At the ωB97M-V/SMD//B3LYP-D4 with no outer waters level, aqueous-phase [ZnF2(OH)(H2O)]− (tetrahedral, singlet) shows a lowest Zn–F Wiberg bond index of 0.16, a Zn–F Wiberg bond index (highest value) of 0.17, a WBI(Zn–OH) of 0.24 and a Zn–OH2 Wiberg bond index of 0.10.